{"compound": "(110)-oriented filled beta-manganese Mo3Co2N surface", "method": "RPBE", "remark": "on the Co side of (110), next to Co and Mo", "dissociation barrier of adsorbed CO (RPBE) [eV]": 0.64, "RPBE transition-state energy for CO dissociation [eV]": -1.32, "RPBE energy of CO fragments coadsorbed on neighboring sites [eV]": -2.65}